formula, space group, system, functional, remark, result
C15 NbCr2, Fd-3m, +1% biaxial strain in the (001) plane, HSE06, -, lowest optical phonon at the zone centre (negative if imaginary) 197.2 cm⁻¹
K2AuCuTe2, C2/m, -, r2SCAN, -, lowest optical phonon at the zone centre (negative if imaginary) 14.22 cm⁻¹; mean electronic relative permittivity 5.287; long-wavelength refractive index (mean over directions) 2.299
YAsO2F2, P-4m2, -, PBEsol, -, lowest optical phonon at the zone centre (negative if imaginary) -271.9 cm⁻¹; onset of strong absorption (10 per μm) 2.887 eV; reflectance at 589 nm 20.69 %; refractive index at 589 nm 2.669; extinction coefficient at 589 nm 0.000; refractive index at 193 nm 2.420
Fr2MoAgCl6, Fm-3m, in the Fr2MoAgBr6 lattice, optPBE-vdW, -, lowest optical phonon at the zone centre (negative if imaginary) -28.39 cm⁻¹
Au2SnSb, R-3m, "biaxially strained by +1.5% in the (11-20) plane, cell otherwise fixed", r2SCAN, -, lowest optical phonon at the zone centre (negative if imaginary) 70.29 cm⁻¹
Ba2SrRuSe6, I4/m, -, PBEsol, -, lowest optical phonon at the zone centre (negative if imaginary) -109.8 cm⁻¹
Zn2HgSe2Te, Cm, "[100], [010] shear strain component = +1.5%", SOGGA, -, lowest optical phonon at the zone centre (negative if imaginary) 18.02 cm⁻¹
CrSnO2, P6_3/mmc, (11-20) plane strained biaxially by -0.75%, r2SCAN, -, lowest optical phonon at the zone centre (negative if imaginary) 38.44 cm⁻¹
GeAs2STe3, R3m, in the GeSb2STe3 lattice, r2SCAN+rVV10, -, lowest optical phonon at the zone centre (negative if imaginary) -82.70 cm⁻¹
TiPtS3Se, P3m1, "biaxially strained by +1.6% in the (0001) plane, cell otherwise fixed", rVV10, -, lowest optical phonon at the zone centre (negative if imaginary) 15.85 cm⁻¹
CuAl3P2S2, P-4m2, -, PET-OMat-S (machine-learned potential), -, lowest optical phonon at the zone centre (negative if imaginary) 78.33 cm⁻¹; mean lattice thermal conductivity at 300 K 9.090 W/(m K); lattice thermal conductivity across the c axis at 300 K 11.07 W/(m K); lattice thermal conductivity along the c axis at 300 K 5.122 W/(m K); mean lattice thermal conductivity at 300 K with a single isotope of each element 9.124 W/(m K)
CeNiO3, R-3c, -, PET-OMat-S (machine-learned potential), not the ground state, lowest optical phonon at the zone centre (negative if imaginary) -85.35 cm⁻¹
Ga2Al3N5, I4/mmm, -, PBEsol, -, lowest optical phonon at the zone centre (negative if imaginary) 144.5 cm⁻¹; mean lattice thermal conductivity at 300 K 23.09 W/(m K); lattice thermal conductivity across the c axis at 300 K 25.31 W/(m K); mean lattice thermal conductivity at 300 K with a single isotope of each element 23.21 W/(m K)
Zn2Cu, P4/nmm, -, PBEsol, -, lowest optical phonon at the zone centre (negative if imaginary) 78.39 cm⁻¹
K4NiSb2S8, P-1, -, LDA, -, lowest optical phonon at the zone centre (negative if imaginary) 38.60 cm⁻¹
titanium disulphide, P6_3mc, "biaxially strained by +2.4% in the (0001) plane, cell otherwise fixed", r2SCAN+D3(BJ), -, lowest optical phonon at the zone centre (negative if imaginary) 26.82 cm⁻¹
Cs2SnCl2I2, I4/mmm, -, r2SCAN, -, lowest optical phonon at the zone centre (negative if imaginary) -67.32 cm⁻¹; mean electronic relative permittivity 3.898; long-wavelength refractive index (mean over directions) 1.974
Rb2K2SeS, Pmn21, -, PBEsol, -, lowest optical phonon at the zone centre (negative if imaginary) 45.61 cm⁻¹; mean electronic relative permittivity 3.705; long-wavelength refractive index (mean over directions) 1.925
Ir5Cu, P4/mmm, -, SevenNet-l3i5 (machine-learned potential), -, lowest optical phonon at the zone centre (negative if imaginary) 57.98 cm⁻¹
BaPdSiGe2, I4mm, -, PBEsol, -, lowest optical phonon at the zone centre (negative if imaginary) 110.5 cm⁻¹; resistivity from phonons at 300 K (in the basal plane) 15.38 μΩ cm; resistivity from phonons at 300 K (along c) 26.43 μΩ cm; electron-phonon coupling constant λ 0.427; electrons' mean free path at 300 K 8.868 nm
YAl2N3, Imm2, -, PBEsol, -, lowest optical phonon at the zone centre (negative if imaginary) 168.5 cm⁻¹; mean electronic relative permittivity 5.929; long-wavelength refractive index (mean over directions) 2.435
B2 NiMn, -, uniaxial [110] strain of -0.8%, r2SCAN, -, lowest optical phonon at the zone centre (negative if imaginary) 259.5 cm⁻¹
Zr4GaGeC2, P-6m2, -, PBEsol, -, lowest optical phonon at the zone centre (negative if imaginary) 72.70 cm⁻¹; resistivity from phonons at 300 K (in the basal plane) 21.43 μΩ cm; resistivity from phonons at 300 K (along c) 40.33 μΩ cm; electron-phonon coupling constant λ 0.339; electrons' mean free path at 300 K 8.402 nm
Hf2VS3Te3, P3m1, in the Hf2NbS3Te3 lattice, r2SCAN+rVV10, -, lowest optical phonon at the zone centre (negative if imaginary) -56.16 cm⁻¹
Sn2Si7C, R3m, -, r2SCAN, -, lowest optical phonon at the zone centre (negative if imaginary) 53.02 cm⁻¹
NiPtCuAl, Pmmm, -, r2SCAN, -, lowest optical phonon at the zone centre (negative if imaginary) 133.4 cm⁻¹
Ga3BP4, P-4m2, -, optB88-vdW, -, lowest optical phonon at the zone centre (negative if imaginary) 110.2 cm⁻¹
Ta3ZrW2, P4/mmm, uniaxial [001] strain of +1%, EAM (force field), -, lowest optical phonon at the zone centre (negative if imaginary) 78.10 cm⁻¹
Gd2N, R-3m, -, PBEsol, -, lowest optical phonon at the zone centre (negative if imaginary) 99.48 cm⁻¹
Al5P2As2Bi, R3m, -, PET-OMAD-S (machine-learned potential), -, lowest optical phonon at the zone centre (negative if imaginary) 36.04 cm⁻¹
Cd2Zn2SSe3, P3m1, -, HSE06, -, lowest optical phonon at the zone centre (negative if imaginary) 31.80 cm⁻¹
W2TiSiC4, P3m1, (0001) plane strained biaxially by +1%, PET-MAD-S 1.6 (machine-learned potential), -, lowest optical phonon at the zone centre (negative if imaginary) 71.01 cm⁻¹